Computed values

Q: What does HSE06 give for O-site vacancy in 1:1 In:Ga amorphous oxide (cation atomic ratio) (Fermi level at the conduction band minimum, against ½O2) (remark: a learned potential made the glass; not checked against measurements)?
A: The std. dev. over samples of the combined lowest formation energy and long-range migration barrier, charge +2 is 0.23 eV.